According to r²SCAN+rVV10, the tetragonal MoO2(100)/PbFCl-type CaHBr(001) interface (remark: this method failed a lab check: work of separation) has a work of separation of 0.184 J/m². At the r²SCAN+rVV10 with HSE06 band edges level, R-3m MgAl2Se4(0001) on Cmcm CsCuO(110) shows a valence offset (film less substrate) of -1.20 eV and a conduction offset (film less substrate) of -1.43 eV. At the r²SCAN+rVV10 level, Pn-3m Ag2O(110) on F-43m ZnSe(110) shows a work of separation of 1.05 J/m², a shortest distance across of 1.93 Å and an interface dipole of -0.660 eV. At the r²SCAN+rVV10 level, the fcc Ag(111)/orthorhombic BaCO3(100) interface (remark: this method failed a lab check: work of separation) shows a work of separation of 0.522 J/m². According to a dielectric-dependent hybrid + spin-orbit coupling, the β-Al0.25In0.25Ga1.5O3/β-Al1.5In0.5O3 heterojunction on a (−201) β-Al0.25In0.25Ga1.5O3 substrate (remark: this method failed a lab check: barrier for holes) has a hole barrier from the first layer into the second of 0.216 eV. At the r²SCAN with hybrid band edges level, an amorphous Al0.7Zn0.3O0.98N0.25 gate dielectric on GaN (remark: a learned potential made the glass) shows a hole barrier of 0.253 eV. According to r²SCAN+rVV10, R-3m CuGaO2(01-12) on Fm-3m PbF2(110) has a work of separation of 0.692 J/m², a shortest distance across of 1.94 Å and an interface dipole of 1.29 eV. At the r²SCAN+rVV10 level, the hexagonal SrAg5(0001)/hexagonal MoS2(0001) interface (remark: this method failed a lab check: work of separation) shows a work of separation of 0.866 J/m². According to r²SCAN+rVV10, 1L-arsenene contacted by W(110) (remark: the sheet didn't stay whole) has a unrelaxed work of separation of 2.69 J/m², a spacing of 2.32 Å, a work function of the contact of 5.05 eV and a change of vacuum level on adding the sheet of -0.467 eV. At the r²SCAN+rVV10 level, P42/mnm Ti2N(110) on R-3m CuAlO2(01-12), fit 2 shows a shortest distance across of 1.93 Å and an interface dipole of -0.183 eV. According to r²SCAN+rVV10 with HSE06 band edges, 1L-ZrSe2 contacted by VTe2 (remark: this method failed a lab check: a barrier's change between two contacts, against spectra) has an electron barrier of 0.265 eV and a hole barrier of 0.777 eV. Experiment gives VB2 (P6/mmm) a density of 5.1 g/cm³ (AlB2 type, X-ray density) and a cohesive energy of 438.2 kcal/mol (derived from formation enthalpy at 298 K). At the r2SCAN level, hexagonal VB2 shows a density of 5.18 g/cm³, an energy above competing phases of -61 meV/atom, a cohesive energy of 6.44 eV/atom and a states at Fermi level of 0.40 per eV per atom.